Simulation summary

At the DFT-PBE level, a B_C center (next to 3 Si and 1 W) in WSiC2 (P3m1) (sublattice concentration 1/16) shows a density of states within about 0.4 eV of the Fermi energy of 0.337 states/eV per atom.
According to PBE+D3(BJ), Bi substituting for Te in Sn2SSe2Te (P3m1) (under -1% of biaxial strain in the (0001) plane (on the ordered crystal's own axes), 1 in 4) has a density of states within about 0.4 eV of the Fermi energy of 0.338 states/eV per atom.
At the rev-vdW-DF2 level, a substitutional vanadium impurity at the W site in WTaSeTe3 (P3m1) (sublattice concentration 1/4) (remark: doubtful) shows a density of states within about 0.4 eV of the Fermi energy of 0.567 states/eV per atom.
According to DFT-PBEsol, an O_i⁰ center in Nb5CN4 (I4/m) (30 atoms per supercell) has a density of states within about 0.4 eV of the Fermi energy of 0.381 states/eV per atom.
At the GFN1-xTB (tight binding) level, NbWS2Se2 (Pm) shows a density of states within about 0.4 eV of the Fermi energy of 0.546 states/eV per atom.
At the DFT (LDA) level, a V_W⁰ center (site 1 of 2) in TaW3Si8 (Pmmm) (24 atoms per supercell) shows a density of states within about 0.4 eV of the Fermi energy of 0.290 states/eV per atom.
At the DFT-r2SCAN level, a V_Ti⁰ center (site 1 of 3) in Ti3IrSi4 (Pm) (32 atoms per supercell) shows a density of states within about 0.4 eV of the Fermi energy of 0.500 states/eV per atom.
According to LAK, a Si_Sn⁰ center in SnSi3CGe3 (Pmm2) (32 atoms per supercell) has a density of states within about 0.4 eV of the Fermi energy of 0.092 states/eV per atom.